Calculated properties

gallium arsenide, complex of a vacant As site and H at an interstitial site, defect charge +2, point group C3v
functional: r²SCAN
length of the H–Ga bond at the defect center in a supercell of 64 lattice sites with single-k-point sampling: 1.611 Å
total spin moment m_spin: 0 μ_B

Si(100)-(2×1):H surface (initially one H per dimer atom) with HCl added at a coverage of 3.4 nm⁻², recoil ejection of H from the surface, T = 0 K, cell area A = 1.18 nm², outward recoil ⊥ surface, H bound to 1 surface Si, height −2.10 Å relative to the topmost atom
functional: r2SCAN+rVV10 on r2SCAN geometries
remark: the same calculation in r2SCAN missed its lab check on differences between elements' cohesive energies
unrelaxed removal energy of neutral H (all atoms fixed): 3.51 eV

rutile titanium dioxide in P42/mnm, tetragonal, Pt atom occupying a Ti lattice site, +2 charge state, S = 1, near-C1 symmetry
functional: r2SCAN on HSE06 geometries
total spin-up minus spin-down population of the O atoms: 1.58 electrons
total spin-up minus spin-down population of the Pt atoms: 0.52 electrons
total spin-up minus spin-down population of the Ti atoms: -0.10 electrons

amorphous Si-O-C network in which 9% of the atoms are C and none are H (model stoichiometry Si42C10O64), reaction Si-O + CH3OH → Si-OCH3 + H-O of one molecule with one Si-O bond, selected typical bond: 1.67 Å, target Si coordination: 3 O and 1 C, leaving O coordination: 2 Si, bond angle at that O: 131°, reported for the reaction's final state
functional: r2SCAN+rVV10
remark: the glass is a bond-switching model
separation between the Si under attack and the departing O: 3.85 Å
separation between the Si under attack and the incoming molecule's O: 1.63 Å
interatomic distance between the reacting molecule's O and the migrating H: 1.70 Å
distance of the transferred hydrogen atom from the leaving oxygen atom: 0.97 Å

SrTiO3 in the amorphous state, reaction Sr-O + NH3 → Sr-NH2 + H-O of one molecule with one Sr-O bond, at one 2.5 Å bond picked as typical, with the attacked Sr bonded to 8 O, and the leaving O to 1 Ti and 4 Sr at angles of 87°, 95°, 104° and 105° to the bond
functional: r2SCAN+rVV10
remark: this method missed its lab check on reaction energies; a learned potential made the glass; other bonds change too; the search is unsure in glasses with a metal; the attacked bond doesn't fully break
ΔG of reaction at 25 °C, 1 bar per gas: 1.57 eV
ΔG of reaction at 400 °C, 1 bar per gas: 2.20 eV
ΔG of reaction at 900 °C, 1 bar per gas: 2.99 eV

amorphous In-Ga-Zn oxide (In:Ga:Zn = 2:3:1), O atom (bonded to 1 In, 1 Ga and 2 Zn; 3.26 Å from the defect) at an O vacancy (charge 0; the missing O was bonded to 1 In, 1 Ga and 1 Zn; nearest metals In at 1.8 Å, Ga at 2.0 Å, Zn at 2.2 Å, In at 3.3 Å and In at 3.5 Å)
functional: HSE06 on r2SCAN geometries
remark: such values missed their lab check; a learned potential made the glass; includes a lasting rearrangement of the glass
nuclear quadrupole coupling constant C_Q of ¹⁷O: -3.05 MHz

transition state of the gas-phase addition RuO4 + SiCl(CH3)3 → RuO3(Si(CH3)3(O))Cl, singlet-state reaction
functional: ωB97X-D3(BJ)
Si-Cl distance (breaking bond): 2.43 Å
Si-Cl Mayer bond order (breaking bond): 0.55
distance between the Ru and Cl atoms of the bond being made: 2.70 Å
MBO(Ru···Cl) for the bond being formed: 0.51
distance between the Si and O atoms of the bond being made: 1.98 Å
MBO(Si···O) for the bond being formed: 0.47

S out-diffusion at Al-terminated Al3Ti(110), 1.4 S/nm², subsurface (2.15–5 Å) → surface, most stable sites
functional: r2SCAN+rVV10 on rescaled rev-vdW-DF2 geometries
remark: not checked against measurements; metastable, as a structure with a displaced host atom lies over 1 eV lower; the saddle leads to a state with a displaced host atom; not the effective barrier, as the route passes a lower minimum that would trap the atom
saddle-point energy relative to the initial site, ZPE not included: 1.05 eV

a-InGaZnO (In:Ga:Zn = 5:1:3), O atom (bonded to 1 In and 2 Ga; 3.12 Å from the defect) at an O vacancy with one H 2.4 Å away (charge -1; as H on metal; the missing O was bonded to 2 In, 1 Ga and 1 Zn; the metals nearest to the vacant site are In at 1.5 Å, In at 1.8 Å, Zn at 2.6 Å, Ga at 2.9 Å and Zn at 3.7 Å)
functional: LAK on r2SCAN geometries
remark: such values missed their lab check; a learned potential made the glass; it may ionize in a larger cell; metals trap two of the electrons, and in HSE06 such forms are almost never as stable as charge +1
nuclear quadrupole coupling constant C_Q of ¹⁷O: 4.94 MHz

aluminum nitride, Mn atom occupying an Al lattice site, charge 0, spin 2, about C3v symmetry, nucleus: Al with 4 N at 1.89 to 1.90 Å, 4.35 Å from the atom with the most spin, mean of 3 alike
functional: r2SCAN on HSE06 geometries
quadrupole coupling constant CQ(²⁷Al): 1.57 MHz
∫(ρ↑ − ρ↓) dV over the atom's Voronoi cell: 0.000 electrons

a Ga vacancy near the interface of SiO2 on the polar faces of GaN, 0.6 Å into the GaN from interface 1, the Ga face, (0001), of GaN against SiO2, at a site bonded to 3 N + 1 O
functional: HISS
remark: one site in one model; a nearby site is lower; a lower state of another sort isn't counted; includes a wider rearrangement of the stack; the same calculation in HSE06 missed its lab check
ε(-2/-3) − E_VBM, GaN: 3.48 eV

Cl at the (11-24)[1-100] symmetric tilt grain boundary in hcp Ru, most stable interstitial site, one solute atom per 0.65 nm²
functional: r²SCAN
remark: this method missed its lab check
impurity segregation energy with respect to the substitutional position in bulk Ru (negative = attractive): -1.22 eV

zircon-type ZrSiO4, complex of a F atom occupying an O lattice site and an Y atom occupying a Zr lattice site, charge-state-specific ground-state geometry
functional: r²SCAN
remark: not checked against measurements
V_rel (q = 0): 8.0 Å3
slope of the defect formation energy versus biaxial strain in the (001) plane (tensile positive) for charge state 0: -131 meV/%
minimum ∂E_form/∂ε over orientations, uniaxial tension along [100] with lateral relaxation, charge state 0: -77 meV/%
strain sensitivity of the defect formation energy under [100] uniaxial tensile stress, signed maximum over orientations (q = 0): -49 meV/%

loss of one H atom from adsorbed CH2N(CH)CH2CH2N to the Co/Si-terminated CoSi2(110) surface, leaving CHN(CH)CH2CH2N* and H*
functional: harmonic transition-state theory on RPBE//rev-vdW-DF2
log₁₀ of the forward rate constant kf (s⁻¹) at 200 °C: 8.6
log₁₀ of the forward rate constant kf (s⁻¹) at 300 °C: 9.5
log₁₀ of the forward rate constant kf (s⁻¹) at 400 °C: 10.1
log10 of the reverse reaction rate per site in s⁻¹ at unit coverages and 300 °C: 7.7

α-cristobalite SiO2(101) with 4.9 single silanols per nm², band of the symmetric Ru-C stretch of CH bonded to two C and Ru (one mode per cell) at the reacting site before the step O-Ru(C5H5)* + H2O + H2O → O-Ru(OH)* + CpH + H2O (earlier: RuCp2 binds at O-H and loses Cp as CpH), 1.6 nm² cell
functional: GGA-PBEsol
mean bond distance of the stretching bonds: 2.102 Å

gas-phase dissociative electron attachment e⁻ + TiCl3(dmae) → TiCl2(dmae)⁻ + Cl, dmae: 2-dimethylaminoethoxo
functional: B2GP-PLYP-D3(BJ)//ωB97X-D3(BJ)
remark: not checked against measurements
reaction threshold energy from thermochemistry at 0 K: 3.00 eV

V on Ti's site in amorphous Ti42Si8N50, mean over sites
functional: r²SCAN
remark: not checked against measurements; a learned potential made the glass; other atoms move most in some hops; sites were chosen for an easy hop of the host's atom
barrier to jump into a neighbouring Ti vacancy: 1.08 eV
vacancy-mechanism activation energy referenced to Ti self-diffusion, ΔEm − Eb with Eb positive for attraction: 0.06 eV

MgO(100) clean surface, reaction AlMe3 → AlMe2* + Me* (dissociative adsorption), A = 1.41 nm² per surface cell
functional: transition-state theory on ωB97M-V//r2SCAN+rVV10
remark: r2SCAN+rVV10 missed its lab check on barriers
log10 of the surface reaction rate constant in s⁻¹, starting from the adsorbed state, at 100 °C: -14.3
log10 of the surface reaction rate constant in s⁻¹, starting from the adsorbed state, at 200 °C: -8.5
log10 of the surface reaction rate constant in s⁻¹, starting from the adsorbed state, at 300 °C: -4.6
log10 of the surface reaction rate constant in s⁻¹, starting from the adsorbed state, at 400 °C: -1.9

amorphous Si3N4 slab bearing 4.3 NH2 and 4.3 NH per square nanometer of surface, band of the N-H stretch of weakly hydrogen-bonded NH bonded to two Si (one mode per cell) at the reacting site after the step N-H* + Hf(NMe2)4 → N-Hf(NMe2)3* + HNMe2, in-plane cell area of 1.2 nm²
functional: GGA-PBEsol
remark: not checked against measurements; one small patch, and a learned potential made the glass; the product may have lower forms; rough, from few k-points
IIR per cell (in-plane, x + y): 13 km/mol

hafnium silicate in I41/amd, tetragonal, complex of a P atom occupying a Si lattice site and a Ti atom occupying a Hf lattice site, in the q = +1 charge state
functional: r²SCAN
mean QTAIM charge q(O) of 2 atoms 1.3 Å from the centre of the defect: -1.47 e
mean QTAIM charge q(O) of 2 atoms 2.2 Å from the centre of the defect: -1.43 e
mean QTAIM charge q(O) of 2 atoms 2.7 Å from the centre of the defect: -1.43 e
mean QTAIM charge q(O) of 2 atoms 2.8 Å from the centre of the defect: -1.48 e
mean QTAIM charge q(O) of 2 atoms 3.5 Å from the centre of the defect: -1.43 e
Bader charge of one Si atom 4.4 Å from the defect center: 3.19 e

a-InGaZnO (In:Ga:Zn = 1:1:4), Zn atom (bonded to 4 O; 3.15 Å from the defect) at an O vacancy (charge 0; the missing O was bonded to 1 Ga and 2 Zn; nearest metals Ga at 1.5 Å, Zn at 1.7 Å, Zn at 2.2 Å, Zn at 3.1 Å and Zn at 3.2 Å)
functional: r²SCAN
remark: such values missed their lab check; a learned potential made the glass
⁶⁷Zn quadrupolar coupling constant C_Q: 44.5 MHz
ηQ: 0.15

amorphous oxide of In and Ga in the atomic ratio 2:1, In atom (bonded to 6 O; 3.40 Å from the defect) at an O vacancy (charge 0; the missing O was bonded to 2 In and 1 Ga; nearest metals Ga at 1.5 Å, In at 1.9 Å, In at 2.4 Å, In at 3.2 Å and Ga at 3.3 Å)
functional: HSE06 on r2SCAN geometries
remark: such values missed their lab check, which had only other elements; a learned potential made the glass; the sign means little, as η is near 1
¹¹⁵In NQCC (C_Q): -164 MHz

rhodium aluminide in Pm-3m, cubic, vacancy-assisted Li migration, Al-site species + V_Al pair, chemical-potential range cut off by elemental precipitation or spontaneous vacancies, stability against other compounds not imposed
functional: r²SCAN
remark: this method missed its lab check; may not be converged with the cell's size; diffusion in real samples may be far faster
diffusion activation energy at the equilibrium vacancy concentration under Rh-rich conditions: 2.49 eV
diffusion activation energy at the equilibrium vacancy concentration under Al-rich conditions: 4.27 eV

reaction AlH(Cp)* → Al(Cp)* + H* on Al/Co-terminated CoAl(110)
functional: harmonic transition-state theory on r2SCAN+rVV10//rev-vdW-DF2
remark: the same calculation in rev-vdW-DF2 missed its lab check on barriers; an adsorbate's ring lies on the surface, and has nearly left its metal; the slab's lower magnetic state isn't used
log₁₀ of the forward rate constant kf (s⁻¹) at 200 °C: 12.8
log₁₀ of the forward rate constant kf (s⁻¹) at 300 °C: 12.8
log₁₀ of the forward rate constant kf (s⁻¹) at 400 °C: 12.8